First-principles data

La1 Ni1 Si1 (I41md); GGA-PBE; DOS within ~0.2 eV of EF: 0.772 states/eV per atom
Pt1 Se1 Te1 (P3m1), (10-10) biaxial strain, ε∥ = -3.6%, ε⊥ = 0; rev-vdW-DF2; DOS within ~0.2 eV of EF: 0.355 states/eV per atom; average in-plane stress (σxx + σyy)/2 (tensile > 0): -7.059 GPa